Computed values

Pm-3m NdZn (111) on a R-3m LiRhO2 (0001) substrate
functional: r2SCAN+rVV10
shortest distance across: 2.39 Å
interface dipole: 2.71 eV

rock salt-type BaO (001) covered by Sn (100)
functional: r2SCAN+rVV10 with HSE06 band edges
electron barrier: 0.944 eV

YBiTe3 [R3m]
functional: r2SCAN+D4
strain at the best simple match to hexagonal BN(0001) that keeps its symmetry: 1.13 %

F-43m BN (110)/Pnma YF3 (010)
functional: r2SCAN+rVV10 with HSE06 band edges
valence offset (film less substrate): 3.98 eV
conduction offset (film less substrate): -0.538 eV

I4/mmm ZrAl3 (001) on an I-42d ZnSnAs2 (110) substrate
functional: r2SCAN+rVV10
shortest distance across: 2.67 Å
interface dipole: -0.408 eV

P-3m1 SrMg2Sb2 (10-11)/Fd-3m La2Zr2O7 (110)
functional: r2SCAN+rVV10 with HSE06 band edges
valence offset (film less substrate): 3.72 eV
conduction offset (film less substrate): -0.533 eV

Fm-3m ScAs (100) on a F-43m InP (110) substrate, fit 2
functional: r2SCAN+rVV10
remark: this method failed a lab check: work of separation
work of separation: 0.606 J/m²

rhombohedral perovskite-type LaAlO3 (10−10) covered by Ni (001)
functional: r2SCAN+rVV10 with HSE06 band edges
electron barrier: 2.08 eV